First-principles data

Calculations on a free-standing (100) slab of polar orthorhombic (Pca21) ZrO2 with 8 cation layers (polar axis along c, 2 H2O adsorbed on each surface per 26 Å² cell) with r²SCAN+rVV10 (remark: not checked against measurements) yield an avg. bond length of surface O (CN = 2) of 2.02 Å, an average q_Bader of surface O bound to 2 cations of -1.26 e, an avg. bond length of surface O (CN = 3) of 2.14 Å, an average q_Bader of surface O bound to 3 cations of -1.34 e, an average bond length of surface OH bridging 2 metal atoms of 2.21 Å and an average Bader charge of surface OH bonded to 2 cations of -0.70 e. With r²SCAN+rVV10, we obtain for a freestanding nanosheet of polar Pmn2_1-phase HfO2 with (110) faces and 5 cation layers (indices based on a 3.4 × 5.1 × 3.8 Å unit cell, +1.5% in-plane biaxial strain, no adsorbates) (remark: not checked against measurements) an avg. bond length of surface O (CN = 2) of 2.01 Å, an average q_Bader of surface O bound to 2 cations of -1.28 e, an avg. bond length of surface O (CN = 3) of 2.15 Å, an average q_Bader of surface O bound to 3 cations of -1.34 e, an avg. bond length of surface O (CN = 4) of 2.20 Å and an average q_Bader of surface O bound to 4 cations of -1.33 e.